Simulation summary

Formula & Space group & Functional & Result \\
\hline
rhombohedral intermetallic Pt$_{3}$Au$_{2}$Ga$_{2}$ & R$\bar{3}$m & PET-OMat-S (machine-learned potential) & G$_{VRH}$ 22.22 GPa; Hill-averaged Young's modulus 63.37 GPa; Poisson's ratio from the Hill-averaged bulk and shear moduli 0.426; longitudinal wave velocity of the polycrystalline aggregate 3.331 km/s; transverse elastic wave velocity in the polycrystal 1.194 km/s; Debye temperature Θ$_{D}$ from the average sound velocity 157.0 K \\
rhombohedral Mg$_{2}$Hg$_{2}$SeTe$_{3}$ & R3m & MACE-MPA-0 (machine-learned potential) & G$_{VRH}$ 13.73 GPa; Hill-averaged Young's modulus 36.45 GPa; Poisson's ratio from the Hill-averaged bulk and shear moduli 0.328; longitudinal wave velocity of the polycrystalline aggregate 3.115 km/s; transverse elastic wave velocity in the polycrystal 1.577 km/s; Debye temperature Θ$_{D}$ from the average sound velocity 162.0 K \\
hexagonal intermetallic Fe$_{3}$Pb & P6$_{3}$/mmc & SevenNet-0 (machine-learned potential) & G$_{VRH}$ 16.98 GPa; Hill-averaged Young's modulus 46.48 GPa; elastic constant C$_{11}$ 76.50 GPa; elastic constant C$_{12}$ 58.40 GPa; elastic constant C$_{13}$ 46.14 GPa; elastic constant C$_{33}$ 76.43 GPa \\
rhombohedral cadmium zinc telluride Cd$_{3}$Zn$_{2}$Te$_{5}$ & R3m & SevenNet-l3i5 (machine-learned potential) & G$_{VRH}$ 14.29 GPa; Hill-averaged Young's modulus 37.99 GPa; elastic constant C$_{11}$ 59.56 GPa; elastic constant C$_{12}$ 27.33 GPa; elastic constant C$_{13}$ 23.11 GPa; elastic constant C$_{33}$ 67.70 GPa \\
tetragonal intermetallic Nb$_{5}$Pd$_{2}$ & I4/mmm & MACE-MPA-0 (machine-learned potential) & G$_{VRH}$ 51.16 GPa; Hill-averaged Young's modulus 140.5 GPa; elastic constant C$_{11}$ 260.7 GPa; elastic constant C$_{12}$ 164.9 GPa; elastic constant C$_{13}$ 135.2 GPa; elastic constant C$_{33}$ 272.6 GPa \\
BaCaCdSb2 & Cmc21 & PET-OMAD-S (machine-learned potential) & G$_{VRH}$ 22.57 GPa; Hill-averaged Young's modulus 55.87 GPa; Poisson's ratio from the Hill-averaged bulk and shear moduli 0.238; longitudinal wave velocity of the polycrystalline aggregate 3.441 km/s; transverse elastic wave velocity in the polycrystal 2.019 km/s; Debye temperature Θ$_{D}$ from the average sound velocity 209.9 K \\
Ca3PBrCl2 & P4/mmm & PET-MAD-S 1.6+D3(BJ) (machine-learned potential) & G$_{VRH}$ 29.62 GPa; Hill-averaged Young's modulus 71.85 GPa; elastic constant C$_{11}$ 99.60 GPa; elastic constant C$_{12}$ 10.01 GPa; elastic constant C$_{13}$ 12.15 GPa; elastic constant C$_{33}$ 107.8 GPa \\
hexagonal Mo$_{4}$SiC$_{2}$P & P$\bar{6}$m2 & PET-OMat-S (machine-learned potential) & G$_{VRH}$ 101.5 GPa; Hill-averaged Young's modulus 262.4 GPa; elastic constant C$_{11}$ 294.6 GPa; elastic constant C$_{12}$ 127.0 GPa; elastic constant C$_{13}$ 179.1 GPa; elastic constant C$_{33}$ 375.7 GPa \\